Relaxed structures from a DFT study of C on As's site at the As core of the Frank partial of vacancy type in GaAs (F-43m)

They can include metastable forms and reference structures, such as a clean host or a free molecule. Learned potentials proposed many of the starting structures, and made any amorphous part.

The defect in the dipole's cell (As307CGa308, net moment 1 μB), relaxed in r2SCAN:
616
Lattice="21.3215 -21.2769 -1.8854 20.0624 21.2769 1.9412 0 0 16.0337" pbc="T T T"
Ga 26.304 -11.04 0.022
As 26.299 -8.58 0.032
Ga 28.546 -7.611 0.006
As 33.089 -7.479 0.014
Ga 7.853 -6.651 0.047
Ga 35.28 -6.26 0.045
As 28.514 -5.202 0.025
Ga 24.012 -4.537 0.043
As 7.896 -4.183 0.039
Ga 30.559 -3.877 0.039
Ga 10.262 -3.656 -0.03
As 35.282 -3.729 0.048
Ga 3.346 -2.957 0.034
As 24.102 -2.102 0.042
Ga 29.547 -1.693 0.037
Ga 26.368 -1.219 0.024
As 3.492 -0.471 0.048
As 19.112 -18.331 0.094
Ga 21.501 -17.568 0.097
As 21.595 -15.105 0.076
Ga 23.956 -14.331 0.062
Ga 16.95 -14.09 0.081
As 23.98 -11.867 0.05
As 17.004 -11.623 0.074
Ga 19.351 -10.936 0.068
Ga 12.428 -10.4 0.081
As 19.38 -8.484 0.065
As 12.444 -7.944 0.093
Ga 21.705 -7.745 0.054
Ga 14.811 -7.383 0.063
As 21.709 -5.298 0.055
As 14.844 -4.949 0.065
Ga 17.19 -4.316 0.07
Ga 37.639 -2.843 0.056
As 17.244 -1.894 0.091
Ga 19.562 -1.158 0.069
Ga 12.627 -0.701 0.094
As 37.711 -0.344 0.052
Ga 10.969 3.461 0.374
As 12.658 1.644 0.909
Ga 9.586 7.503 1.676
As 14.068 7.72 1.819
As 9.576 9.987 1.826
As 7.428 6.16 1.899
As 16.307 11.032 1.936
Ga 11.724 11.292 1.869
Ga 27.517 -14.298 2.011
As 27.502 -11.796 2.025
Ga 29.727 -10.654 1.977
As 29.781 -8.182 2.015
Ga 25.159 -7.764 2.04
Ga 31.913 -6.804 2.024
As 25.154 -5.311 2.044
Ga 27.414 -4.382 2.029
As 31.899 -4.286 2.035
As 4.49 -3.842 2.039
Ga 34.059 -2.933 2.046
As 27.728 -1.951 2.037
As 34.067 -0.298 2.042
Ga 4.802 0.314 2.029
Ga 31.875 1 2.032
As 22.983 1.188 2.047
Ga 25.292 1.961 2.034
As 4.992 2.816 2.01
As 32.157 3.484 2.023
Ga 7.41 3.587 2.022
Ga 34.543 4.04 2.027
As 25.296 4.368 2.023
As 18.521 4.542 2.043
Ga 27.642 4.932 2.021
Ga 20.812 5.319 2.023
As 34.654 6.528 2.016
As 27.72 7.365 2.006
As 20.81 7.755 1.974
Ga 30.099 7.868 2.01
Ga 23.132 8.482 1.989
Ga 16.326 8.58 1.955
As 30.122 10.325 2.002
As 23.177 10.925 1.982
Ga 25.517 11.6 1.99
Ga 18.604 11.871 1.963
As 25.551 14.047 1.98
As 18.635 14.329 1.954
Ga 20.971 15.108 1.968
As 21.04 17.569 1.961
As 22.694 -18.396 2.104
Ga 17.943 -17.479 2.097
As 25.157 -15.14 2.059
As 18.071 -14.999 2.085
Ga 20.435 -14.266 2.082
As 20.486 -11.801 2.072
As 13.547 -11.328 2.075
Ga 22.826 -11.037 2.058
Ga 15.9 -10.705 2.078
As 22.846 -8.578 2.056
As 15.921 -8.252 2.08
As 8.954 -7.567 2.059
Ga 18.269 -7.608 2.071
Ga 11.303 -6.967 2.068
As 18.291 -5.169 2.076
As 11.317 -4.481 2.076
Ga 20.608 -4.442 2.062
Ga 13.723 -4.114 2.07
Ga 6.876 -3.192 2.052
As 20.684 -2.005 2.065
As 13.7 -1.709 2.083
Ga 22.993 -1.239 2.05
Ga 16.078 -1.038 2.066
As 7.145 -0.69 2.056
Ga 38.951 0.465 2.054
As 16.231 1.363 2.063
Ga 18.517 2.118 2.057
Ga 13.996 5.34 2.118
As 11.575 4.773 2.531
As 12.717 1.554 3.403
As 10.848 6.912 3.651
Ga 12.919 8.293 3.858
As 12.902 10.723 3.915
Ga 15.143 11.779 3.941
As 15.152 14.258 3.941
As 17.502 17.608 3.95
Ga 26.302 -11.045 4.037
As 26.298 -8.583 4.042
As 12.446 -7.93 4.05
Ga 28.536 -7.593 4.015
As 33.084 -7.468 4.04
As 28.509 -5.191 4.032
Ga 30.567 -3.889 4.04
As 35.283 -3.73 4.05
Ga 3.346 -2.956 4.035
Ga 29.553 -1.702 4.017
Ga 26.365 -1.224 4.046
As 3.496 -0.471 4.01
Ga 1.16 0.407 4.001
As 30.533 0.503 4.04
Ga 35.359 0.524 4.039
As 26.392 1.157 4.048
Ga 21.848 2.033 4.048
Ga 15.049 2.166 4.014
As 35.621 3.058 4.035
Ga 3.769 3.66 3.996
As 28.733 4.123 4.045
As 21.904 4.465 4.035
Ga 31.122 4.486 4.04
Ga 24.213 5.2 4.042
As 31.209 6.944 4.021
Ga 33.574 7.488 4.023
As 24.256 7.63 3.996
As 17.434 7.8 3.985
Ga 26.599 8.278 3.987
Ga 19.729 8.596 3.997
As 26.636 10.712 3.989
As 19.745 11.043 3.974
Ga 29.011 11.25 4.003
Ga 22.068 11.799 3.985
As 22.112 14.255 3.975
Ga 24.463 14.963 3.987
Ga 17.467 15.138 3.955
Ga 19.869 18.408 3.96
As 19.968 20.886 3.953
As 19.116 -18.331 4.104
Ga 21.506 -17.571 4.109
As 21.605 -15.107 4.086
Ga 23.971 -14.336 4.074
Ga 16.949 -14.095 4.086
As 23.981 -11.871 4.061
As 17.005 -11.627 4.08
Ga 19.352 -10.936 4.076
Ga 12.435 -10.386 4.064
As 19.38 -8.483 4.075
Ga 21.706 -7.746 4.062
Ga 14.809 -7.354 4.089
Ga 7.855 -6.641 4.067
Ga 35.282 -6.26 4.057
As 21.71 -5.299 4.064
As 14.831 -4.912 4.101
Ga 24.013 -4.538 4.05
Ga 17.18 -4.296 4.075
As 7.896 -4.169 4.077
Ga 37.638 -2.841 4.065
As 24.099 -2.103 4.057
As 17.229 -1.871 4.062
Ga 19.552 -1.149 4.056
Ga 12.686 -0.768 4.124
As 37.71 -0.343 4.057
As 19.543 1.28 4.091
As 8.556 2.618 4.066
As 15.158 4.554 4.079
Ga 17.431 5.373 4.051
Ga 10.261 -3.638 4.182
Ga 8.24 0.115 4.158
Ga 11.007 3.178 4.279
As 10.342 -1.214 4.819
Ga 28.609 1.831 4.8
Ga 9.58 7.336 5.799
As 9.615 9.88 5.826
As 7.37 6.152 5.907
As 13.983 7.55 5.942
Ga 11.704 11.312 5.924
As 27.508 -11.799 6.039
Ga 29.736 -10.664 5.957
As 29.784 -8.188 6.002
Ga 25.16 -7.762 6.048
Ga 31.912 -6.801 6.05
Ga 27.415 -4.379 6.039
As 31.899 -4.281 6.049
As 4.464 -3.844 6.047
As 27.745 -1.949 6.039
Ga 4.662 0.346 6.038
Ga 31.934 0.88 6.04
Ga 25.213 1.922 6.04
As 4.957 2.828 6.009
As 32.155 3.421 6.031
Ga 7.376 3.611 6.037
Ga 34.529 4.031 6.037
As 25.333 4.351 6.031
Ga 27.665 5.067 6.026
Ga 20.805 5.306 6.044
As 34.653 6.52 6.029
As 27.7 7.464 6.014
As 20.852 7.747 6
Ga 30.099 7.888 6.018
Ga 16.247 8.526 5.98
Ga 23.163 8.487 6.005
As 30.13 10.342 6.011
As 23.185 10.928 5.992
As 16.282 10.99 5.961
Ga 25.528 11.587 6
Ga 18.59 11.849 5.975
As 25.558 14.041 5.994
As 18.624 14.314 5.965
Ga 20.965 15.101 5.975
As 21.038 17.565 5.966
As 22.7 -18.395 6.121
Ga 17.943 -17.477 6.105
As 25.165 -15.139 6.085
As 18.071 -14.997 6.092
Ga 20.436 -14.265 6.088
Ga 27.53 -14.304 6.066
As 20.487 -11.8 6.079
As 13.538 -11.305 6.081
Ga 22.826 -11.036 6.067
Ga 15.898 -10.713 6.082
As 22.847 -8.577 6.064
As 15.921 -8.265 6.081
As 8.971 -7.571 6.068
Ga 18.265 -7.603 6.077
Ga 11.355 -7.084 6.081
As 25.155 -5.31 6.052
As 18.28 -5.162 6.081
As 11.405 -4.653 6.089
Ga 20.599 -4.444 6.067
Ga 13.732 -3.977 6.104
Ga 6.829 -3.162 6.073
Ga 34.074 -2.948 6.056
As 20.648 -2.009 6.071
As 13.839 -1.522 6.146
Ga 22.964 -1.247 6.057
Ga 16.191 -0.998 6.089
As 6.92 -0.63 6.095
As 34.127 -0.329 6.051
Ga 38.96 0.464 6.063
As 22.929 1.18 6.052
As 16.03 1.405 6.137
Ga 18.374 2.133 6.082
As 18.503 4.554 6.073
Ga 13.904 5.107 6.085
As 12.122 3.441 6.408
As 10.377 -1.17 7.348
Ga 28.609 1.836 7.273
As 10.736 6.866 7.853
As 12.889 10.676 7.94
Ga 28.545 -7.608 8.02
As 28.514 -5.199 8.035
Ga 30.558 -3.875 8.045
Ga 10.272 -3.604 7.989
Ga 29.545 -1.692 8.045
Ga 26.366 -1.22 8.036
Ga 8.328 0.219 7.974
Ga 1.162 0.409 8.041
As 30.531 0.509 8.039
As 26.393 1.161 8.032
As 35.623 3.056 8.041
Ga 3.779 3.663 8.017
As 28.733 4.131 8.013
As 21.91 4.464 8.048
Ga 31.123 4.488 8.019
Ga 24.217 5.2 8.02
As 31.209 6.947 8.019
Ga 33.571 7.504 8.026
As 24.256 7.63 8.022
As 17.442 7.798 7.983
Ga 12.857 8.219 7.987
Ga 26.599 8.277 8.038
Ga 19.735 8.595 7.995
As 26.635 10.711 8.016
As 19.746 11.042 7.983
Ga 29.008 11.25 8.015
Ga 15.125 11.765 7.966
Ga 22.069 11.799 7.992
As 15.146 14.252 7.953
As 22.108 14.254 7.983
Ga 24.456 14.962 7.991
Ga 17.464 15.137 7.966
As 17.504 17.61 7.958
Ga 19.876 18.412 7.969
As 19.995 20.891 7.962
As 19.114 -18.33 8.112
Ga 21.504 -17.567 8.118
As 21.598 -15.104 8.094
Ga 23.96 -14.331 8.085
Ga 16.952 -14.089 8.095
As 23.982 -11.867 8.07
As 17.005 -11.621 8.088
Ga 26.305 -11.04 8.051
Ga 19.352 -10.933 8.082
Ga 12.43 -10.395 8.097
As 26.299 -8.581 8.05
As 19.38 -8.48 8.079
As 12.445 -7.937 8.109
Ga 21.706 -7.743 8.069
As 33.09 -7.481 8.064
Ga 14.809 -7.364 8.079
Ga 7.861 -6.635 8.065
Ga 35.279 -6.261 8.074
As 21.708 -5.296 8.07
As 14.837 -4.926 8.082
Ga 24.012 -4.537 8.056
Ga 17.182 -4.291 8.09
As 7.911 -4.163 8.055
As 35.282 -3.73 8.069
Ga 3.349 -2.949 8.053
Ga 37.639 -2.843 8.075
As 24.099 -2.101 8.055
As 17.224 -1.867 8.119
Ga 19.548 -1.152 8.089
As 3.498 -0.463 8.068
Ga 12.683 -0.542 8.127
As 37.711 -0.344 8.069
Ga 35.361 0.524 8.062
As 19.548 1.278 8.059
Ga 21.851 2.032 8.059
As 8.592 2.829 8.061
As 15.111 4.557 8.13
Ga 17.391 5.373 8.084
Ga 10.734 4.364 8.195
Ga 14.928 2.16 8.254
As 12.57 1.788 8.939
Ga 9.554 7.591 9.841
As 9.551 10.041 9.895
Ga 29.704 -10.606 10.036
As 29.767 -8.144 10.042
Ga 31.9 -6.769 10.048
Ga 27.413 -4.38 10.041
As 27.729 -1.949 10.045
Ga 4.815 0.327 10.047
Ga 31.875 1.002 10.047
Ga 25.291 1.96 10.049
As 4.985 2.828 10.038
As 32.158 3.486 10.039
Ga 34.544 4.041 10.042
As 25.296 4.367 10.042
Ga 27.642 4.933 10.038
As 7.417 6.2 9.976
As 34.656 6.529 10.031
As 27.721 7.366 10.024
As 14.082 7.706 10.043
As 20.813 7.758 10.029
Ga 30.101 7.869 10.027
Ga 23.135 8.486 10.023
Ga 16.337 8.583 9.99
As 30.124 10.326 10.019
As 23.181 10.93 10.002
As 16.306 11.032 9.978
Ga 11.728 11.291 9.968
Ga 25.521 11.608 10.008
Ga 18.604 11.873 9.983
As 25.559 14.057 9.999
As 18.636 14.331 9.974
Ga 20.973 15.111 9.985
As 21.043 17.573 9.979
As 22.697 -18.396 10.128
Ga 17.943 -17.478 10.114
As 25.146 -15.14 10.093
As 18.069 -14.998 10.1
Ga 20.432 -14.265 10.098
Ga 27.499 -14.294 10.071
As 20.485 -11.8 10.086
As 27.495 -11.787 10.062
As 13.549 -11.327 10.089
Ga 22.824 -11.036 10.075
Ga 15.9 -10.702 10.091
As 22.845 -8.577 10.071
As 15.921 -8.248 10.091
Ga 25.158 -7.761 10.057
As 8.957 -7.564 10.074
Ga 18.269 -7.604 10.085
Ga 11.306 -6.956 10.083
As 25.153 -5.309 10.058
As 18.289 -5.163 10.088
As 11.321 -4.469 10.088
Ga 20.607 -4.439 10.077
As 31.891 -4.258 10.051
Ga 13.724 -4.078 10.091
As 4.501 -3.831 10.054
Ga 6.888 -3.161 10.058
Ga 34.057 -2.922 10.062
As 20.68 -2.002 10.081
As 13.688 -1.676 10.107
Ga 22.991 -1.239 10.065
Ga 16.064 -1.02 10.118
As 7.174 -0.646 10.051
As 34.068 -0.293 10.058
Ga 38.952 0.467 10.071
As 22.981 1.188 10.061
As 16.224 1.379 10.146
Ga 18.506 2.12 10.085
Ga 7.393 3.629 10.053
As 18.52 4.544 10.075
Ga 20.81 5.321 10.052
Ga 14.004 5.315 10.153
As 11.587 4.78 10.583
As 12.725 1.555 11.518
As 10.96 6.944 11.719
Ga 28.523 -7.575 12.042
Ga 3.344 -2.959 12.049
Ga 29.547 -1.691 12.034
As 3.497 -0.472 12.021
Ga 1.162 0.409 12.017
Ga 3.773 3.66 12.027
As 31.211 6.945 12.036
Ga 33.577 7.489 12.038
As 24.262 7.629 12.021
Ga 26.603 8.28 12.006
Ga 19.679 8.593 12.038
As 12.938 10.657 11.979
As 26.639 10.714 12.006
As 19.74 11.04 11.994
Ga 29.013 11.252 12.019
Ga 15.135 11.78 11.994
Ga 22.064 11.799 12.002
As 15.154 14.259 11.963
As 22.114 14.257 11.992
Ga 24.466 14.971 12.004
Ga 17.466 15.137 11.977
As 17.503 17.608 11.968
Ga 19.869 18.409 11.978
As 19.97 20.887 11.97
As 19.114 -18.331 12.122
Ga 21.503 -17.572 12.128
As 21.593 -15.108 12.105
Ga 23.953 -14.334 12.095
Ga 16.948 -14.094 12.102
As 23.971 -11.869 12.082
As 17.004 -11.627 12.094
Ga 26.29 -11.038 12.062
Ga 19.351 -10.936 12.091
Ga 12.436 -10.387 12.078
As 26.29 -8.576 12.063
As 19.381 -8.484 12.087
As 12.447 -7.932 12.062
Ga 21.706 -7.745 12.077
Ga 14.81 -7.357 12.102
As 33.078 -7.436 12.052
Ga 7.851 -6.644 12.078
Ga 35.281 -6.244 12.07
As 21.711 -5.299 12.078
As 28.501 -5.177 12.054
As 14.833 -4.917 12.11
Ga 24.015 -4.538 12.066
Ga 17.184 -4.304 12.096
As 7.894 -4.173 12.08
Ga 30.559 -3.875 12.058
As 35.282 -3.718 12.065
Ga 37.639 -2.836 12.08
As 24.103 -2.103 12.07
As 17.233 -1.881 12.089
Ga 26.371 -1.224 12.061
Ga 19.553 -1.15 12.078
As 37.711 -0.34 12.073
As 30.534 0.509 12.056
Ga 35.36 0.527 12.055
As 26.395 1.157 12.063
As 19.552 1.28 12.11
Ga 21.855 2.031 12.067
Ga 15.015 2.202 12.092
As 8.586 2.619 12.077
As 35.621 3.06 12.051
As 28.735 4.125 12.061
As 21.905 4.463 12.058
Ga 31.123 4.486 12.056
Ga 24.213 5.199 12.062
Ga 17.396 5.384 12.065
As 17.37 7.808 12.055
Ga 10.259 -3.649 12.193
Ga 12.687 -0.758 12.174
Ga 8.249 0.119 12.177
As 15.107 4.601 12.172
Ga 13.145 8.206 12.262
Ga 11.043 3.195 12.375
As 10.339 -1.232 12.838
Ga 28.61 1.834 12.817
Ga 9.618 7.345 13.792
As 9.621 9.909 13.844
As 7.401 6.142 13.938
Ga 11.708 11.352 13.928
Ga 29.735 -10.653 13.957
As 29.779 -8.177 14.021
As 4.985 2.82 14.034
As 32.155 3.422 14.048
Ga 7.425 3.595 14.039
As 25.337 4.348 14.047
Ga 27.668 5.067 14.043
As 34.652 6.521 14.045
As 27.706 7.464 14.03
C 14.063 7.636 13.967
As 20.839 7.743 14.017
Ga 30.103 7.888 14.034
Ga 15.932 8.405 13.989
Ga 23.152 8.485 14.022
As 30.131 10.341 14.026
As 16.264 10.914 13.976
As 23.181 10.926 14.008
Ga 25.524 11.584 14.015
Ga 18.557 11.815 13.99
As 25.555 14.038 14.01
As 18.615 14.291 13.981
Ga 20.954 15.09 13.99
As 21.035 17.558 13.982
As 22.703 -18.397 14.136
Ga 17.94 -17.477 14.122
As 25.155 -15.143 14.096
As 18.066 -14.997 14.11
Ga 20.428 -14.264 14.106
Ga 27.518 -14.314 14.059
As 20.482 -11.8 14.097
As 27.508 -11.803 14.05
As 13.538 -11.307 14.097
Ga 22.82 -11.034 14.085
Ga 15.898 -10.718 14.098
As 22.844 -8.575 14.082
As 15.923 -8.271 14.095
Ga 25.156 -7.757 14.068
As 8.967 -7.576 14.081
Ga 18.268 -7.613 14.094
Ga 11.353 -7.099 14.094
Ga 31.899 -6.775 14.055
As 25.154 -5.305 14.072
As 18.287 -5.176 14.095
As 11.405 -4.672 14.098
Ga 20.604 -4.449 14.084
Ga 27.413 -4.374 14.065
As 31.891 -4.259 14.066
Ga 13.738 -4.013 14.12
As 4.454 -3.859 14.061
Ga 6.819 -3.191 14.077
Ga 34.072 -2.94 14.072
As 20.659 -2.014 14.086
As 27.747 -1.945 14.065
Ga 22.973 -1.25 14.074
Ga 16.195 -1.017 14.116
As 6.9 -0.67 14.084
As 34.128 -0.324 14.068
Ga 4.657 0.339 14.053
Ga 38.96 0.464 14.08
Ga 31.934 0.881 14.058
As 22.938 1.177 14.069
As 16.057 1.389 14.148
Ga 25.219 1.919 14.058
Ga 18.395 2.14 14.1
Ga 34.529 4.032 14.054
As 18.485 4.56 14.089
Ga 20.791 5.303 14.061
Ga 13.99 5.63 14.1
As 13.845 -1.564 14.163
As 11.664 4.582 14.373
Ga 28.611 1.835 15.291
As 10.326 -1.227 15.363
Ga 13.076 8.242 15.602
As 10.953 6.918 15.737
As 17.368 7.801 15.946
As 12.937 10.686 15.902
Ga 15.139 11.794 15.943
Ga 8.251 0.121 16
Ga 3.784 3.657 16.027
As 28.734 4.13 16.031
Ga 31.124 4.487 16.037
Ga 24.218 5.198 16.033
As 31.21 6.946 16.037
Ga 33.572 7.503 16.044
As 24.259 7.627 16.03
Ga 19.676 8.584 15.986
As 26.633 10.707 16.031
As 19.734 11.031 15.995
Ga 29.005 11.246 16.03
Ga 22.057 11.788 16.007
As 22.099 14.243 15.998
As 15.156 14.272 15.961
Ga 24.446 14.949 16.006
Ga 17.47 15.144 15.977
As 17.508 17.615 15.972
Ga 19.878 18.413 15.984
As 19.995 20.891 15.977
Ga 1.159 0.407 16.057
As 30.533 0.508 16.056
Ga 35.36 0.524 16.081
As 26.396 1.161 16.053
As 19.563 1.272 16.071
Ga 21.863 2.029 16.075
As 8.579 2.644 16.081
As 35.62 3.056 16.059
As 21.912 4.461 16.057
As 15.05 4.623 16.087
Ga 17.365 5.381 16.104
Ga 26.601 8.275 16.051
Ga 14.986 2.229 16.202
